formula  symmetry  case  method  magnetic moment [μB per atom]  experimental value
MgVN2 (11-20)  R-3m  thickness t = 7.2 Å  r2SCAN+D3(BJ)-ATM  0.1  -
NiCo  P2/m  -  BEEF-vdW  1.1  Co0.5Ni0.5 (alloy, fcc, Fm-3m): saturation moment per atom 1.173 μB (298 K)